harmonic transition-state theory on RPBE//rev-vdW-DF2 gives dissociation of adsorbed Mo(cyclo[CCHCHCHCH])(CO)₂(NO) into Mo(CO)₂(NO)* and cyclo[CCHCHCHCH]* on Mo(110) (remark: a ligand is bound by another atom than usual; the barrier may be far too high, as the path may not begin at the reactant's lowest pose; DFT didn't follow the whole path) a decadic logarithm of the forward rate coefficient in s⁻¹ at 200 °C of -8.9, a decadic logarithm of the forward rate coefficient in s⁻¹ at 300 °C of -4.7 and a decadic logarithm of the forward rate coefficient in s⁻¹ at 400 °C of -1.7.